DFT results

Formula	Symmetry	Theory	B0 [GPa]
GaPd2NiTe2	P6_3/mmc, hexagonal	DFT-r2SCAN	39